DFT results

compound; space group; case; functional; remark; result
ZrSi2 (zirconium disilicide); Cmcm, No. 63; Ru diffusion by exchange with a vacancy, on Zr's site, paired with a Zr vacancy, axes c < a < b; r2SCAN; -; "QTAIM (Bader) net atomic charge of Ru at the saddle point -1.09 e; m_Ru at the TS 0 Bohr magnetons; V_rel (saddle point) 0.4 Å3; shortest Ru-Si interatomic distance at the saddle point 2.26 Å"
clean RuAl(110) surface; -; "surface Ru atom (bonded to 6 Al and 4 Ru, and to Ru of the adsorbate; level with the adsorbate-free surface's top heavy atom) beside intact adsorbed RuCp2, adsorption density 1.00 nm⁻²"; r²SCAN on r²SCAN+rVV10 geometries; "partly dissociated, with a bond stretched by over 18%; at best metastable, as a reacted form is lower"; "Ru Bader charge (ground state) -1.57 e; QTAIM charge of Ru in the presence of the core hole, including the hole's charge -1.47 e"
CoSi2; Fm-3m; cleavage through a sheet of Ru on Co sites in the (111) plane, fluorite-type structure, 2.05 Ru per nm² or 1 per 4 primitive cells of the plane, neutral cell, cut between atomic planes 1.53 Å apart, with Si outermost on both sides, with Ru in the crystal before cleaving; r2SCAN; -; "Ru Bader charge -1.73 e; shortest Ru-Si interatomic distance 2.399 Å; sheet-normal dilatation 0.06 Å"
Si(111), with one CH3 on each top Si atom; -; "Ru atom (in HO2Ru; bonded to H and 2 O, and to C of the surface) of reacted RuO4 (split into HORu (with H from the slab, on C) and 3 × O (on Si)), coverage 0.87 per nm²"; r²SCAN on r²SCAN+rVV10 geometries; other products may be lower; Ru Bader charge (ground state) 1.03 e
clean m-HfO2(001); -; Ru atom (bonded to 7 C, and to O of the surface) of intact adsorbed Ru(EtCp)2, adsorption density 0.95 nm⁻²; r²SCAN on r²SCAN+rVV10 geometries; "the surface is metastable, as it has a lower form; partly dissociated, with a bond stretched by over 18%; a bond of the surface opens"; "Ru Bader charge (ground state) 0.72 e; QTAIM charge of Ru in the presence of the core hole, including the hole's charge 0.53 e; Bader electron gain ΔN of the adsorbate in response to core ionization (overestimates the transferred charge) 0.28"
bare Ru(0001); -; "surface Ru atom (bonded to 9 Ru, and to 2 C of the adsorbate; 0.1 Å above the adsorbate-free surface's top heavy atom) beside reacted Ru(EtCp)2 (rearranged), coverage 0.99 per nm²"; r²SCAN on r²SCAN+rVV10 geometries; other products may be lower; "Ru Bader charge (ground state) 0.09 e; QTAIM charge of Ru in the presence of the core hole, including the hole's charge -0.21 e"